DFT results

Calculations on Li6Zn5Mo11N22 (space group P3m1, #156) with r2SCAN+rVV10 yield a volume per atom of 10 Å³/atom.